r2SCAN+rVV10 gives a free-standing (010) film of 6 cation layers cut from antipolar orthorhombic (Pbca) HfO2 (indexed on a 10.0 × 5.2 × 5.0 Å cell, at -3% biaxial strain, bare) (remark: not checked against measurements) a spacing between cation layers 1 and 2 (counted from the surface, mean of both faces) of 2.704 Å, a spacing between cation layers 2 and 3 (counted from the surface, mean of both faces) of 2.676 Å and a spacing between cation layers 3 and 4 (counted from the surface, mean of both faces) of 2.658 Å.

r2SCAN+rVV10 gives a polar o-phase (Pca21) Hf$_{0.5}$Zr$_{0.5}$O$_2$ (111) film with 5 layers of metal ions and vacuum on both sides (spontaneous polarization along c, Hf/Zr/Hf/Zr plane sequence, top and bottom surfaces each with 1 H$_2$O added per 45 Å²) (remark: not checked against measurements) a spacing between cation layers 1 and 2 (counted from the polarization's positive face) of 2.909 Å, a spacing between cation layers 2 and 3 (counted from the polarization's positive face) of 2.973 Å, a spacing between cation layers 3 and 4 (counted from the polarization's positive face) of 2.975 Å and a spacing between cation layers 4 and 5 (counted from the polarization's positive face) of 2.962 Å.

r2SCAN+rVV10 gives a free-standing (-101) slab of monoclinic (P21/c) ZrO$_2$ with 8 cation layers (lateral cell dimensions optimized, as-cut areas used, no adsorbates) (remark: not checked against measurements) a spacing between cation layers 1 and 2 (counted from the surface, mean of both faces) of 1.723 Å, a spacing between cation layers 2 and 3 (counted from the surface, mean of both faces) of 1.875 Å, a spacing between cation layers 3 and 4 (counted from the surface, mean of both faces) of 2.000 Å and a spacing between cation layers 4 and 5 (counted from the surface, mean of both faces) of 1.904 Å.

r2SCAN+rVV10 gives a free-standing (010) film of 3 cation layers cut from brookite (Pbca) TiO2 (indexed on a 9.2 × 5.4 × 5.1 Å cell, bare) (remark: not checked against measurements) a spacing between cation layers 1 and 2 (counted from the surface, mean of both faces) of 2.686 Å.